r2SCAN run on Cu8Ni4Fe3AlS16 [I-42m, #121], neutral Cu vacancy finished: change of the net moment by a vacancy = 0.01 μB
r2SCAN run on (102) Mn2Rh3Bi surface [P4/nmm, #129] finished: surface energy = 1.45 J/m2
r2SCAN+rVV10 run on In2TeSe [P-6m2, #187] finished: magnetic moment = 0.00 μB/atom
r2SCAN run on TaCo [Pm-3m, #221] finished: formation energy = -0.21 eV/atom
r2SCAN+rVV10 run on Ga2AlN3 [Cmc21, #36] finished: volume = 11.0 Å³/atom
r2SCAN run on Ni2Ir11CdSn12Bi2 [P-3m1, #164] finished: density = 12.40 g/cm³, energy above competing phases = 47 meV/atom, cohesive energy = 4.91 eV/atom, states at Fermi level = 0.41 per eV per atom
PBEsol run on (011) ScRh5Al7 surface [Imm2, #44] finished: surface energy = 1.90 J/m2
r2SCAN+rVV10 run on Ca16Bi12Sc15TaS20 [R3m, #160] finished: formation energy = -1.73 eV/atom
r2SCAN+rVV10 run on KThIr3Si2B [P4/nmm] finished: formation energy = -0.78 eV/atom
r2SCAN run on Sc5Ta3B4C6 [P3m1], (10-13) surface finished: surface energy = 2.52 J/m2
r2SCAN run on KGdHfO4 [Pbcm, #57] (remark: the magnetic order is undecided) finished: magnetic moment = 0.00 μB/atom
r2SCAN+rVV10 run on Nb2B3Sb [Cmcm, #63] finished: magnetic moment = 0.00 μB/atom
r2SCAN+rVV10, averaged at 300 K run on Mg9Zn2O10(OH)F [R-3m, #166] finished: mean hole mass = 2.99 mₑ
r2SCAN+rVV10 run on K2SrO2 [Pbcn] finished: volume = 21.3 Å³/atom
r2SCAN run on La3BiSe3 [P213] finished: volume = 29.1 Å³/atom
r2SCAN run on BaHfN2 [Pna21], neutral N vacancy finished: change of the net moment by a vacancy = 1 μB
PBEsol run on Cs2Ir2Pt2GeSiAs2 [C2] finished: volume = 23.5 Å³/atom
the study of adsorption in HSE06 (starting from r2SCAN+rVV10's structures) run on (010) RbFeSe2 surface [C2/c, #15], slab: large finished: adsorption energy of H by HSE06 = 0.34 eV
r2SCAN run on LiGaGeSiN4 [Pc, #7] finished: formation energy = -0.81 eV/atom
r2SCAN+rVV10 run on GaVSi7O18 [P1] finished: computed band gap = 3.53 eV
r2SCAN run on Ru2SnP2 [I4/mmm, #139] (remark: on (001)) finished: potential of zero charge in r2SCAN = -0.27 V, double layer's capacitance in r2SCAN = 15.3 μF/cm²
r2SCAN run on (10-10) Co3Be2Si surface [P-3m1, #164], spin-paired calculation finished: surface energy = 3.31 J/m2
r2SCAN run on Li2In3Zr10N15 [C2] finished: formation energy = -1.35 eV/atom
r2SCAN run on Li4CaW3O12 [P2/c, #13] finished: elongation of the equilibrium shape = 1.05, flatness of the equilibrium shape = 1.26, share of the equilibrium shape on its main form of face = 35 %, mean surface energy of the equilibrium shape = 0.52 J/m², formation energy of a 5 nm particle = -2.496 eV per atom, sphericity of the equilibrium shape = 0.88